Computed values

With transition-state theory on RPBE//r²SCAN+rVV10, we obtain for the reaction Cl* + H* → HCl(g) (recombinative desorption) at neighbouring atoms of two dimers in one row (Si-Cl and Si-H) on otherwise H-terminated Si$_{0.5}$Ge$_{0.5}$(001)-(2×1), coherently strained to Si (−2.0% strain) (2.36 nm² supercell) (remark: r2SCAN+rVV10 missed its lab check on barriers; a lower path may exist; one random arrangement of the alloy; the products lie above the transition state; the saddle may be that of another motion) a log10 of the rate constant of crossing the barrier in s⁻¹ (400 °C) of -6.1, a log10 of the rate constant of crossing the barrier in s⁻¹ (600 °C) of -1.5, a log10 of the rate constant of crossing the barrier in s⁻¹ (800 °C) of 1.3 and a log10 of the rate constant of crossing the barrier in s⁻¹ (1000 °C) of 3.3.

With transition-state theory on r²SCAN+rVV10, we obtain for the reaction BH2* + H* → BH* + H2(g) (elimination from an adsorbed fragment; the group's H leaves with the other site's H, and its B atom bonds to that site) at two bonded surface atoms (Si-BH2 and Si-H) on otherwise H-terminated Si(110) (cell area 1.25 nm²) (remark: not checked against measurements; an unconfirmed saddle) a log10 of the rate constant of crossing the barrier in s⁻¹ (400 °C) of -0.1, a log10 of the rate constant of crossing the barrier in s⁻¹ (600 °C) of 3.3, a log10 of the rate constant of crossing the barrier in s⁻¹ (800 °C) of 5.4 and a log10 of the rate constant of crossing the barrier in s⁻¹ (1000 °C) of 6.9.

With transition-state theory on rev-vdW-DF2//r²SCAN+rVV10, we obtain for the etch step *NH + HBr(g) → Br (on 1 Si) + *NH-H (HBr splitting its H-Br bond; once the site has reacted with 1 HBr) on bare β-Si3N4(0001) (1.50 nm² cell) (remark: not checked against measurements; the surface is metastable, as it has a lower form) a log10 of the rate constant of crossing the barrier in s⁻¹ (from the adsorbed state, 25 °C) of 11.2 and a log10 of the rate constant of crossing the barrier in s⁻¹ (from the adsorbed state, 250 °C) of 12.0.

Calculations on the etch step (*O)2SiF2 + HF(g) + iPrOH(g) → (*O)SiF3 + *OH + CH3(CH(CH3)(OH))(g) (HF breaking the Si-O back bond, with iPrOH as the proton's relay; once the site has reacted with 1 HF) on amorphous SiO2 with 4.1 OH per nm² (at the Si that starts bonded to F at 1.57, F at 1.58, O at 1.60 and O at 1.61 Å, whose 1.61 Å bond breaks, 1.45 nm² cell) with transition-state theory on HSE06-D3(BJ)//r²SCAN+rVV10 with a CCSD(T) cluster correction (remark: r2SCAN+rVV10 missed its lab check on barriers; one patch of a glass that a learned potential made; one site of one small amorphous model; the products lie above the transition state; the surface is metastable, as it has a lower form) yield a log10 of the rate constant of crossing the barrier in s⁻¹ (from the adsorbed state, 25 °C) of 3.9, a log10 of the rate constant of crossing the barrier in s⁻¹ (from the adsorbed state, 250 °C) of 7.9 and a log10 of the rate constant of crossing the barrier in s⁻¹ (from the adsorbed state, 600 °C) of 9.9.

Calculations on the reaction F* + H* → HF(g) (recombinative desorption) at an atom of a step's edge and the lower terrace's nearest (C-F and Si-H) on otherwise H-covered 4H-SiC(0001) with bilayer steps (2.62 nm² cell) with transition-state theory on r²SCAN+rVV10 (remark: this method missed its lab check on barriers) yield a log10 of the rate constant of crossing the barrier in s⁻¹ (1100 °C) of 5.1, a log10 of the rate constant of crossing the barrier in s⁻¹ (1350 °C) of 6.5 and a log10 of the rate constant of crossing the barrier in s⁻¹ (1600 °C) of 7.6.

With transition-state theory on r²SCAN+rVV10, we obtain for the etch step *Ga + *OH + HF(g) → *Ga-F + H2O(g) (HF turning OH into H2O) on GaN(10-10) with all top-layer Ga and N atoms singly terminated by OH and H, respectively (cell area 0.99 nm²) (remark: not checked against measurements; the products lie above the transition state) a log10 of the rate constant of crossing the barrier in s⁻¹ (from the adsorbed state, 25 °C) of 9.6, a log10 of the rate constant of crossing the barrier in s⁻¹ (from the adsorbed state, 250 °C) of 10.7 and a log10 of the rate constant of crossing the barrier in s⁻¹ (from the adsorbed state, 600 °C) of 11.3.

With transition-state theory on r²SCAN+rVV10, we obtain for the reaction GeH3* → GeH2* + H* (decomposition of an adsorbed fragment; the group's H moves to a surface Ge atom that is bonded to its site, and its Ge atom bonds to a surface Ge atom that is bonded to its site) at neighbouring atoms of two dimers in one row (Ge-GeH3 and Ge-H) on otherwise clean germanium (001)-(2×1) surface (2.56 nm² supercell) (remark: this method missed its lab check on barriers; a state with two lone dangling bonds may have a lower, spin-polarized form) a log10 of the rate constant of crossing the barrier in s⁻¹ (300 °C) of 8.5, a log10 of the rate constant of crossing the barrier in s⁻¹ (400 °C) of 9.0 and a log10 of the rate constant of crossing the barrier in s⁻¹ (500 °C) of 9.5.

Calculations on the reaction O-H* + AlMe2Cl → O-AlMeCl* + CH4 (first ligand exchange) on hydroxylated (0001) slab of hexagonal La$_2$O$_3$ bearing 10.0 OH per square nanometer of surface (1.20 nm² supercell) with transition-state theory on RPBE//r²SCAN+rVV10 (remark: r2SCAN+rVV10 missed its lab check on barriers; a higher saddle may lie on the way; a lower path may exist) yield a log10 of the rate constant of crossing the barrier in s⁻¹ (from the adsorbed state, 100 °C) of -1.7, a log10 of the rate constant of crossing the barrier in s⁻¹ (from the adsorbed state, 200 °C) of 1.2, a log10 of the rate constant of crossing the barrier in s⁻¹ (from the adsorbed state, 300 °C) of 3.1 and a log10 of the rate constant of crossing the barrier in s⁻¹ (from the adsorbed state, 400 °C) of 4.5.

With transition-state theory on ωB97M-V//r²SCAN+rVV10, we obtain for the ligand transfer F* + AlCl(CH3)2 → Cl* + AlF(CH3)2, which hands Cl to a top Al atom (originally bonded to 2 O and 2 F) on fluorine-passivated α-Al$_2$O$_3$(0001) with 10.2 fluorine atoms per nm² (1.37 nm² supercell) (remark: r2SCAN+rVV10 missed its lab check on barriers; a higher saddle may lie on the way; a lower path may exist; the products lie above the transition state; the starting site has a lower form) a log10 of the rate constant of crossing the barrier in s⁻¹ (from the adsorbed state, 150 °C) of 11.1, a log10 of the rate constant of crossing the barrier in s⁻¹ (from the adsorbed state, 250 °C) of 11.3 and a log10 of the rate constant of crossing the barrier in s⁻¹ (from the adsorbed state, 350 °C) of 11.5.

Calculations on the reaction Hf(NMe2)4 → Hf(NMe2)3* + NMe2* (dissociative adsorption) on O(2×2)/Ru(0001) (θ = 0.25 ML, hcp hollow) (1.01 nm² supercell) with transition-state theory on rev-vdW-DF2//r²SCAN+rVV10 (remark: r2SCAN+rVV10 missed its lab check on barriers; crowded by its periodic images) yield a log10 of the rate constant of crossing the barrier in s⁻¹ (from the adsorbed state, 100 °C) of 10.9, a log10 of the rate constant of crossing the barrier in s⁻¹ (from the adsorbed state, 200 °C) of 11.4, a log10 of the rate constant of crossing the barrier in s⁻¹ (from the adsorbed state, 300 °C) of 11.7 and a log10 of the rate constant of crossing the barrier in s⁻¹ (from the adsorbed state, 400 °C) of 11.9.

Calculations on the reaction NH3 → NH2* + H* (dissociative adsorption) on clean (110) surface of Mo (1.12 nm² supercell) with transition-state theory on RPBE//r²SCAN+rVV10 (remark: r2SCAN+rVV10 missed its lab check on barriers) yield a log10 of the rate constant of crossing the barrier in s⁻¹ (from the adsorbed state, 100 °C) of 2.0, a log10 of the rate constant of crossing the barrier in s⁻¹ (from the adsorbed state, 200 °C) of 4.1, a log10 of the rate constant of crossing the barrier in s⁻¹ (from the adsorbed state, 300 °C) of 5.5 and a log10 of the rate constant of crossing the barrier in s⁻¹ (from the adsorbed state, 400 °C) of 6.5.

Calculations on the reaction H* + H* → H2(g) (recombinative desorption) at two top atoms that surface each other across a trough (Ge-H and Sn-H) on hydrogen-covered germanium (110) surface (1.36 nm² supercell) with transition-state theory on HSE06-D3(BJ)//r²SCAN+rVV10 with a ωB97M-V cluster correction (remark: r2SCAN+rVV10 missed its lab check on barriers) yield a log10 of the rate constant of crossing the barrier in s⁻¹ (300 °C) of -0.9, a log10 of the rate constant of crossing the barrier in s⁻¹ (400 °C) of 1.4 and a log10 of the rate constant of crossing the barrier in s⁻¹ (500 °C) of 3.1.